At the DFT (PBEsol) level, MnCrPGe (space group No. 8) (-3% strain along the [100] axis, no transverse cell relaxation) (remark: doubtful) shows a net magnetic moment μ of 0.00 μB/atom.
According to SCAN, a 2D slab of PtPdSe$_{2}$S$_{2}$ (+2.25% uniaxial strain along the shortest lattice vector) has a computed E$_{gap}$ of 1.33 eV.